{"formula": "amorphous Ga-Zn mixed oxide with a molar Ga-to-Zn ratio of 2:1", "case": "O atom (bonded to 1 Ga and 2 Zn at 1.81 to 2.06 Å), defect-free, quenched sample 2", "xc": "r²SCAN", "remark": "such values missed their lab check; a learned potential made the glass", "C_Q (e²qQ/h) of ¹⁷O [MHz]": 5.12, "EFG asymmetry parameter η": 0.28}
{"formula": "Cd + Os system (two neutral atoms in free space)", "case": "lowest electronic state found, relative to the separate atoms", "xc": "scalar-relativistic ωB97M-V", "remark": "not checked against measurements", "potential energy of interaction with the atoms 0.4 Å apart [eV]": 8098.0, "potential energy of interaction with the atoms 0.45 Å apart [eV]": 5601.1, "potential energy of interaction with the atoms 0.5 Å apart [eV]": 3988.6, "potential energy of interaction with the atoms 0.6 Å apart [eV]": 2177.2, "potential energy of interaction with the atoms 0.7 Å apart [eV]": 1248.4, "potential energy of interaction with the atoms 0.8 Å apart [eV]": 730.4}
{"formula": "Cu2O(100) with 5.6 bridging OH per nm² (a model of copper's native oxide), carrying the product of O-H* + MoCl5 → O-MoCl4* + HCl", "case": "reaction MoCl4* + H2 → MoHCl3* + HCl, 1.43 nm² cell", "xc": "rev-vdW-DF2//r²SCAN+rVV10", "remark": "not checked against measurements", "adsorbed-product state energy with respect to the isolated reactants [eV]": 1.07, "net reaction energy with reactants and products at infinite separation [eV]": 1.31, "desorption energy of the gaseous by-product [eV]": 0.24}
{"formula": "melt-quenched amorphous InGaZnO4 (quench rate 270 K/ps)", "case": "O atom (bonded to 1 In, 1 Ga and 1 Zn; 3.65 Å from the defect) at an O vacancy holding two H (charge 0; as two H on metals; the missing O was bonded to 2 In, 1 Ga and 1 Zn; nearest metals Ga at 1.8 Å, In at 2.2 Å, In at 2.3 Å, Zn at 2.3 Å and In at 3.6 Å)", "xc": "r²SCAN", "remark": "not checked against measurements; a learned potential made the glass; with the core hole its sign may differ", "ΔE_B(O 1s, initial state) with respect to the pristine-film O average [eV]": -0.51, "initial-state contribution to the O 1s binding energy shift, referenced to the same atom with no defect present [eV]": -0.17}
{"formula": "the reaction HCl* → Cl* + H* on Al-terminated Al3Ta(110)", "xc": "harmonic transition-state theory on RPBE//rev-vdW-DF2", "base-10 logarithm of the forward reaction rate constant in s⁻¹ at 200 °C": 10.4, "base-10 logarithm of the forward reaction rate constant in s⁻¹ at 300 °C": 10.7, "base-10 logarithm of the forward reaction rate constant in s⁻¹ at 400 °C": 10.9, "log10 of the reaction probability per incident gas molecule at 300 °C": -2.9}
{"formula": "H interstitial near the Si(001) interface with Si4O5N2", "case": "2.4 Å into the Si from interface 1, bonded to 2 Si at charge +1, bonded to 1 Si at charge -1", "xc": "HSE06", "remark": "one site in one model; its depth differs with its charge", "total spin moment in charge state +1 [Bohr magnetons]": 0.00, "closest-neighbor bond length of the H atom, to Si, charge state +1 [Å]": 1.576, "atomic charge of H in the intrinsic atomic orbital basis, charge state +1 [e]": -0.14}
{"formula": "zirconium dioxide", "sg": "No. 137", "case": "iridium on the zirconium site (Ir_Zr)", "xc": "r²SCAN with HSE06 band edges", "remark": "such peaks were too low in GaN", "PL band maximum ħω_max for radiative capture of a VBM hole in charge state -1 [eV]": 2.56}
{"formula": "periodic (110) heterostructure of alternating SrTiO3 and CaTiO3 perovskite layers", "case": "1 and 1 cation planes in turn, stress-free, space group P42mc, pseudocubic axes a ≤ b", "xc": "GGA-PBEsol", "remark": "not checked against measurements", "lattice constant a [Å]": 3.836, "length of lattice vector b [Å]": 3.836, "unit cell parameter c [Å]": 3.906, "V/Z [Å³]": 57.47, "average M–X–M angle between connected octahedra [degrees]": 158.7}
{"formula": "electron-impact ion-pair formation from gas-phase SiCl3(NH3) producing SiCl3⁻ and NH3⁺", "xc": "ωB97M-V//ωB97X-D3(BJ)", "remark": "not checked against measurements", "reaction threshold energy from thermochemistry at 0 K [eV]": 7.43}
{"formula": "freestanding (110)-oriented tetragonal Hf0.5Zr0.5O2 (P42/nmc) thin film with a thickness of 6 cation layers", "case": "indexed on a 3.6 × 3.6 × 5.2 Å cell, Hf and Zr in alternate planes, 1×2 cell, bare, held to its symmetry", "xc": "HSE06 on r²SCAN+rVV10 geometries", "remark": "not checked against measurements", "E_rel of the parent crystal (reference: bulk monoclinic P21/c) [meV per cation]": 124.8}
{"formula": "the reaction CH3N(CH3)CHC(CH3)O* → CH3N(CH)CH3* + CH3CO* on Ni-terminated δ-Ni2Si(100) (axes b < a < c)", "xc": "RPBE//rev-vdW-DF2", "remark": "not checked against measurements", "ΔE_r (each adsorbed species calculated separately) [eV]": 0.00}
{"formula": "SiBrI adsorbed on the (110) facet of Mo5Si3 with Si as the terminating layer", "xc": "rev-vdW-DF2", "remark": "this method missed its lab check", "formation energy relative to HBr(g), SiH4(g), HI(g) and H2(g) [eV]": -2.88}
{"formula": "Sn4Zr5", "sg": "No. 193", "case": "r2SCAN structure", "xc": "HSE06 + Boltzmann transport with a constant relaxation time", "remark": "the same calculation in r2SCAN missed its lab check on Hall coefficients for a constant mean free path; so anisotropic that a polycrystal's value can lie far from the mean", "ordinary Hall effect (OHE) coefficient in a weak a-axis magnetic field at 295 K (negative for electrons) [×10⁻¹⁰ m³/C]": 0.257, "low-field ordinary Hall coefficient R_H at 295 K for B ∥ c [×10⁻¹⁰ m³/C]": 4.87, "directionally averaged low-field Hall coefficient R_0 at T = 295 K [×10⁻¹⁰ m³/C]": 1.79}
{"formula": "the reaction HI* + Cl* → HCl* + I* on W(110)", "xc": "harmonic transition-state theory on RPBE//rev-vdW-DF2", "log10 of the forward rate constant in site⁻¹ s⁻¹ at 200 °C and unit coverages": 10.5, "log10 of the forward rate constant in site⁻¹ s⁻¹ at 300 °C and unit coverages": 10.9, "log10 of the forward rate constant in site⁻¹ s⁻¹ at 400 °C and unit coverages": 11.1, "log10 of the reverse rate coefficient in s⁻¹ per surface site at 300 °C, for unit coverages of the reacting species": 8.6}
{"formula": "reaction cyclo[C(CCH3)CCHCHCH]* → cyclo[C(CCH2)CCHCHCH]* + H* on Si-terminated NiSi2(111)", "xc": "rev-vdW-DF2", "d_TS(C-H), breaking bond [Å]": 1.44, "imaginary frequency of the transition state (magnitude, rigid slab) [cm⁻¹]": 1080, "net Bader charge of the adsorbate at the transition state [e]": -1.91, "change in forward activation energy on including zero-point energy [eV]": -0.16}
{"formula": "gas-phase reaction SiMe3(NHSiMe3) + HF → SiMe3F + SiMe3(NH2)", "xc": "ωB97M(2)//PBE0-D3(BJ)", "remark": "not checked against measurements", "reaction enthalpy at 298 K [kJ mol⁻¹]": -79.0}
{"formula": "PhEt adsorbed on Ru(0001)", "case": "PhEt: ethylbenzene", "xc": "RPBE//rev-vdW-DF2", "remark": "the same calculation in rev-vdW-DF2 missed its lab check", "adsorption energy E_ads (negative = bound) [eV]": -0.52, "formation energy with CH4(g) and H2(g) as reference states [eV]": 7.96}
{"formula": "reaction BF(NH2)2⁺(g) → B(NH2)2⁺(g) + F(g)", "xc": "ωB97M-V//ωB97X-D3(BJ)", "remark": "not checked against measurements", "D(0 K) [eV]": 3.27}
{"formula": "aqueous equilibrium [MoO2(C2O4)(OH)(H2O)]⁻ ⇌ [MoO3(C2O4)]²⁻ + H2O + H⁺", "case": "ligand, in any protonation state: oxalate", "xc": "PBE0-D3(BJ)/SMD//B3LYP-D4 with no outer waters and a literature proton hydration energy", "remark": "the same calculation in ωB97M-V/SMD missed its lab check; the method's mean absolute error on like measurements is 4.1 log units", "ionisation constant pKa at 25 °C": 4.2}
{"formula": "diamond cubic silicon", "sg": "No. 227", "case": "substitutional oxygen (O_Si), charge -1, 1 unpaired electron, O relaxed off the site, like an interstitial beside a vacancy, no free-carrier scattering, 1e20 defects/cm³", "xc": "PBEsol (partly with r²SCAN force constants) + T-matrix and Boltzmann transport", "remark": "the same calculation in r2SCAN missed its lab check on dopants that give free carriers; leaves out scattering by the defect's spin or reorientation; from a small supercell, whose images affect the defect strongly; rough, as an atom is too loosely held to be harmonic; sensitive to a small gap between the defect's levels", "κ_L (300 K, defect mass perturbation only) [W/(m·K)]": 124, "lattice thermal conductivity at 300 K with defect scattering from force-constant changes only [W/(m·K)]": 45.7}
{"formula": "surface decomposition of SiF2I* to SiFI* + F* on the Si termination of TaSi2(10-12)", "xc": "rev-vdW-DF2", "remark": "this method missed its lab check", "activation energy (E_a) relative to the adsorbed reactant state [eV]": 0.57}
{"formula": "C6H6 on Mo(110)", "case": "1.12 nm² cell", "xc": "rev-vdW-DF2", "remark": "a forced packing, past saturation", "Φ at 3.6 adsorbates per nm² [eV]": 3.41, "mean Bader charge per adsorbate at 3.6 per nm² [e]": -0.83}
{"formula": "gaseous Mn(EtCp)2", "case": "name: bis(ethylcyclopentadienyl)manganese", "xc": "B2GP-PLYP-D3(BJ)//ωB97X-D3(BJ)", "remark": "a ground state's spin is unsure", "vertical ionization energy [eV]": 5.51}
{"formula": "polar orthorhombic (Pca21) ZrO2 with Ta on 12.5% of the cation sites and N on 6.25% of the anion sites", "case": "stress-free, one quasi-random Zr28Ta4O60N4 cell", "xc": "HSE06", "remark": "not checked against measurements", "theoretical electronic band gap (counting any defect levels) [eV]": 4.5}